Computed values

- short-circuited VN(111)/ZrO<sub>2</sub>(111)/VN(111) capacitor with a ferroelectric Pca2_1 film and V-terminated electrodes, 6 cation layers thick, rock-salt VN strained to match the film, abrupt interfaces, single domain, polarization referenced to cubic fluorite, layers numbered from the interface the polarization points away from: r²SCAN+rVV10 (remark: not checked against measurements; the electrode is strained by up to 6.5%; an electrode reconstructed; the film became distorted at an interface) out-of-plane polar cation–anion displacement in cation layer 1 0.26 Å, out-of-plane polar cation–anion displacement in cation layer 2 0.19 Å, out-of-plane polar cation–anion displacement in cation layer 3 0.19 Å, out-of-plane polar cation–anion displacement in cation layer 4 0.19 Å, out-of-plane polar cation–anion displacement in cation layer 5 0.18 Å, out-of-plane polar cation–anion displacement in cation layer 6 0.11 Å
- hydroxylated α-Al<sub>2</sub>O<sub>3</sub>(0001) (15.3 bridging OH/nm²), Ge atom (bonded to 4 F, and to O of the surface) of intact adsorbed GeF4, adsorbed at a surface density of 0.73 × 10¹⁴ per cm²: r²SCAN on r²SCAN+rVV10 geometries (remark: less sure, as electrons probably drifted into a level that the hole pulls down) Bader charge on Ge in the core-hole state, including the charge of the hole 3.01 e, core-hole-induced increase in the adsorbate's Bader electron count (overestimates CT) 0.28
- antipolar orthorhombic (Pbca) ZrO2 with La on 12.5% of the cation sites, Si on 6.25% of the cation sites and compensating vacancies on 3.12% of the O sites, stress-free, one quasi-random Zr26La4Si2O62 cell: r²SCAN+rVV10 (remark: not checked against measurements) shortest pseudocubic lattice parameter 5.094 Å, intermediate pseudo-cubic cell parameter 5.161 Å, max(a<sub>pc</sub>, b<sub>pc</sub>, c<sub>pc</sub>) 5.310 Å
- the gas-phase dissociative ionization e⁻ + AsCl2(NHtBu) → AsCl(NHtBu)⁺ + Cl + 2 e⁻: ωB97M-V//ωB97X-D3(BJ) (remark: not checked against measurements) thermodynamic threshold energy at 0 K 10.09 eV
- reaction Ir(MeCp)(chd)* → Ir(cyclo[C(CH2)CHCHCHCH])(chd)* + H* on Ir(111), chd: 1,3-cyclohexadiene: optB88-vdW//rev-vdW-DF2 (remark: this method puts whole depositions too far uphill) reaction energy with each species adsorbed separately -2.63 eV
- β-silicon carbide, Ga<sub>Si</sub>, energetically preferred configuration in each charge state: DD-r²SCAN (remark: not checked against measurements) relaxation volume ΔV<sub>rel</sub> of the 0 charge state 4.4 Å3, rate of change of formation energy with (001) in-plane biaxial tensile strain at charge 0 -87 meV/%, minimum ∂E<sub>form</sub>/∂ε over orientations, uniaxial tension along [110] with lateral relaxation, charge state 0 -67 meV/%, maximum ∂E<sub>form</sub>/∂ε over orientations, uniaxial tension along [110] with lateral relaxation, charge state 0 -25 meV/%
- hydroxylated m-HfO<sub>2</sub>(-111) (2.3 terminal OH nm⁻², 2.3 bridging OH nm⁻²), reaction O-H* + Ta(NtBu)(NEt2)3 → O-Ta(NtBu)(NEt2)2* + HNEt2 (first ligand exchange), surface cell area 1.31 nm²: transition-state theory on r²SCAN+rVV10 (remark: this method missed its lab check on barriers; the products lie above the transition state) log₁₀ of the first-order rate constant for reaction from the adsorbed state, in s⁻¹, at 100 °C 10.0, log₁₀ of the first-order rate constant for reaction from the adsorbed state, in s⁻¹, at 200 °C 10.4, log₁₀ of the first-order rate constant for reaction from the adsorbed state, in s⁻¹, at 300 °C 10.7, log₁₀ of the first-order rate constant for reaction from the adsorbed state, in s⁻¹, at 400 °C 10.9
- CH<sub>2</sub>CCHC(CH<sub>2</sub>)OH adsorbed on the Mo(111) surface: optB88-vdW//rev-vdW-DF2 (remark: the same calculation in rev-vdW-DF2 missed its lab check) adsorption energy E<sub>ads</sub> (negative = bound) -3.79 eV, formation energy (gas-phase references: CH<sub>4</sub>, H<sub>2</sub>O, H<sub>2</sub>) 3.88 eV
- gas-phase reaction NiCp2 + NH3 → NiCp(NH2) + CpH: transition-state theory on PBE0-D3(BJ) (remark: not checked against measurements; the barrier from the reactants' complex may be much higher) log10(k′/s⁻¹), with k′ the pseudo-first-order rate constant at 100 Pa co-reactant and 200 °C -10.5, log10(k′/s⁻¹), with k′ the pseudo-first-order rate constant at 100 Pa co-reactant and 300 °C -8.0, log10(k′/s⁻¹), with k′ the pseudo-first-order rate constant at 100 Pa co-reactant and 400 °C -6.3
- vacuum-separated ZrO<sub>2</sub> (110) slab containing 6 cation planes and constructed from the tetragonal structure (space group P42/nmc), Miller indices referred to a 3.6 × 3.6 × 5.2 Å cell, 2 NH<sub>3</sub> adsorbed per 26 Å² surface cell on each side: HSE06 on r²SCAN+rVV10 geometries (remark: this method missed its lab check; it may have no barrier to the lower form; sensitive to the arrangement of H; only metastable; the k-mesh can miss a band edge) bulk-referenced ionization potential (average of the two surfaces) 6.16 eV
- titanium (Ti) [P6<sub>3</sub>/mmc], F–vacancy complex, F coordinated by 5 Ti, vacancy formation energy included, F from HF releasing H<sub>2</sub>: RPBE on rescaled r²SCAN geometries (remark: not checked against measurements) solution energy without ZPE correction 1.02 eV, solution energy including r2SCAN zero-point energy 0.97 eV
- C–Cl pair (neutral atoms, isolated), for the lowest-energy unrestricted determinant found: scalar-relativistic r²SCAN 2M_S at R = 0.35 Å 1, 2M_S at R = 0.4 Å 1, 2M_S at R = 0.45 Å 1, 2M_S at R = 0.5 Å 1, 2M_S at R = 0.6 Å 3, 2M_S at R = 0.7 Å 3
- surface reaction BBB_ads → B2_ads + B_ads on CoAl(110), Al/Co termination: harmonic transition-state theory on RPBE//rev-vdW-DF2 (remark: the surface itself rearranges; the saddle has no imaginary mode on a rigid slab) log10 of the reverse rate constant in s⁻¹ at 300 °C, per site at unit coverages 10.2
- reduced-density amorphous InGaZnO<sub>4</sub> (ρ = 5.53 g cm⁻³), O atom (bonded to 2 Ga; 2.83 Å from the defect) at interstitial H (charge -1; as H on metal; nearest metals Ga at 1.5 Å, Ga at 2.5 Å, Ga at 2.6 Å, Zn at 3.2 Å and Ga at 3.4 Å): r²SCAN (remark: not checked against measurements; a learned potential made the glass; usually not the lowest form at this charge; includes a lasting rearrangement of the glass; without the cell's charged background, about 0.2 eV higher per unit of positive charge; with the core hole its sign may differ) O 1s binding energy shift in the initial-state approximation, relative to the O mean in the pristine film -1.08 eV, initial-state chemical shift of the O 1s XPS binding energy from the same atom's defect-free value -0.14 eV
- GaN(0001) slab with a mixed top termination of 75% Ga–OH and 25% Ga–H<sub>2</sub>O, surface O atom (bonded to H and Ga, and to Hf of the adsorbate; donating an H bond to O; level with the adsorbate-free surface's top heavy atom; one of 3 alike) beside the adsorbed product of the step O-H* + HfCl4 → O-HfCl3* + HCl, adsorbed at a surface density of 0.95 × 10¹⁴ per cm²: r²SCAN ΔSCF on r²SCAN+rVV10 geometries (remark: its lab check passed, but had no case like this; the slab has an unscreened polarization field; the surface is metastable, as it has a lower form; the slab's own field lowers the top's lines by roughly 0.2 eV against the substrate's; the product may have lower forms) O 1s binding energy (referenced to the vacuum level of the adsorbate-free surface, calibrated to one measured line) 536.80 eV
- polar orthorhombic (Pca21) HfO2 with Y on 12.5% of the cation sites and compensating vacancies on 3.12% of the O sites, with the dopants clustered on neighbouring sites, stress-free, Hf28Y4O62 cell, single domain, axis 1 the long one and 3 along the polarization as counted from fluorite: HSE (remark: not checked against measurements) d31 2.0 pm/V, d32 -3.7 pm/V, d15 3.1 pm/V, d24 10.3 pm/V
- gaseous Ga(OEt)3⁻, doublet, anion of: triethoxogallium: ωB97X-D3(BJ) Ga–O distance (center to ligand) 1.873 Å, smallest ∠(O–Ga–O) 107 degrees, largest O–Ga–O bond angle 108 degrees
- Si-N bond breaking by aqueous NH<sub>4</sub>⁺/HF<sub>2</sub>⁻ etchant in the Si nitride model cluster Si(NH<sub>2</sub>)<sub>3</sub>-NHSiH<sub>3</sub>, associative route in 1 M pre-associated etchant with 3 extra explicit solvent waters: LC-ωPBE-D3(BJ)/SMD//B3LYP-D4 (remark: this method missed its lab check; in ωB97M-V/SMD it lies below a neighboring minimum, so is no barrier from that side) relative Gibbs energy of TS2 (hydrogen transfer, 25 °C, separated reactants as zero) -17.0 kJ/mol, relative Gibbs energy of TS4 (Si-N bond breaking, 25 °C, separated reactants set to zero) 6.8 kJ/mol
- thermal CoSi ALD on Co/Si-terminated CoSi(100) using Co(iPr-dad)2/SiH<sub>3</sub>CH<sub>3</sub> cycles, doses: 10 Pa for 2 s then 100 Pa for 10 s, with 5 s purges, iPr-dad: 1,4-diisopropyl-1,4-diazabutadiene: a mean-field microkinetic model on rev-vdW-DF2 (worse than guessing on published processes) (remark: this model missed its lab check; growth from the precursor alone may be false; the model has no sink for the precursor's carbon, so any that stays limits growth; no growth of CoSi, with solid C favoured; that may be false, as this functional puts deposition too far uphill) net Co growth per cycle at 200 °C 0.00 atoms/nm², net Si growth per cycle at 200 °C 0.00 atoms/nm², net Co growth per cycle at 300 °C 0.00 atoms/nm², net Si growth per cycle at 300 °C 0.00 atoms/nm², net Co growth per cycle at 400 °C 0.00 atoms/nm², net Si growth per cycle at 400 °C 0.00 atoms/nm²
- pristine Ru(0001), reaction AlMe2(OiPr) → AlMe(OiPr)* + Me* (AlMe2(OiPr) = isopropoxodimethylaluminium) at a full inhibitor layer of acetylacetone (enol) (bound by Hacac → C5H7O2* + ½ H2; 2.5 per nm²), 1.57 nm² supercell, gas pressure 10 Pa: transition-state theory on optB88-vdW//r²SCAN+rVV10 (remark: not checked against measurements; the inhibitors move aside, over an unknown barrier; with estimated vibrations) log10 of the rate constant from the adsorbed state in s⁻¹ at 250 °C 2.8
- fcc Rh Σ11 (113)[1-10] symmetric tilt grain boundary containing Si solute, one impurity atom per 0.84 nm²: r²SCAN (remark: only its sign was checked against measurements) change in ideal work of separation per segregant atom, Rice-Wang thermodynamic model, segregant at its most favourable site on either fracture surface (negative if embrittling) -0.55 eV, change in ideal work of separation per area, solute in its most stable free-surface site on either side -0.11 J m-2
- gas-phase dissociative electron attachment e⁻ + GaMe(NMe2)2 → GaMe(NMe2) + NMe2⁻: B2GP-PLYP-D3(BJ)//ωB97X-D3(BJ) (remark: not checked against measurements) thermodynamic threshold energy at 0 K 2.78 eV
- amorphous SiO<sub>2</sub> with a surface Si-CH<sub>3</sub> density of 4.1 nm⁻², etch step (*O)3Si(CH3) + HF(g) → (*O)2SiF(CH3) + *OH (HF breaking the Si-O back bond), initial coordination shell of the reacting Si: 3 O at 1.61, 1.64 and 1.66 Å plus 1 C at 1.84 Å, scissile bond 1.66 Å, supercell area 1.45 nm²: transition-state theory on HSE06-D3(BJ)//r²SCAN+rVV10 (remark: r2SCAN+rVV10 missed its lab check on barriers; may include the release of crowding strain; one patch of a glass that a learned potential made; one site of one small amorphous model) log₁₀[r(1 Torr, 25 °C)/s⁻¹] for reaction from the gas phase (r per free site) -12.6, log₁₀[r(1 Torr, 250 °C)/s⁻¹] for reaction from the gas phase (r per free site) -6.1, log₁₀[r(1 Torr, 600 °C)/s⁻¹] for reaction from the gas phase (r per free site) -2.5, base-10 logarithm of the first-order rate constant in s⁻¹ for reaction of the adsorbed reactant at 25 °C -9.2, base-10 logarithm of the first-order rate constant in s⁻¹ for reaction of the adsorbed reactant at 250 °C -0.2, base-10 logarithm of the first-order rate constant in s⁻¹ for reaction of the adsorbed reactant at 600 °C 4.6
- pristine W(110), reaction [S]* + MoCp2H2 → H* + [S]MoH(C5H5)2* (MoCp2H2 = bis(cyclopentadienyl)dihydridomolybdenum) at a full inhibitor layer of butanethiol (bound by BuSH → C4H9* + S* + ½ H2; 2.7 per nm²), 1.48 nm² supercell, gas pressure 10 Pa: transition-state theory on rev-vdW-DF2//r²SCAN+rVV10 (remark: not checked against measurements; a spectator ligand has slipped on or left its metal; with estimated vibrations) log10 of the net rate per site in s⁻¹ at 150 °C, ignoring competing reactions -25.8, log10 of the net rate per site in s⁻¹ at 250 °C, ignoring competing reactions -21.0, log10 of the net rate per site in s⁻¹ at 350 °C, ignoring competing reactions -17.8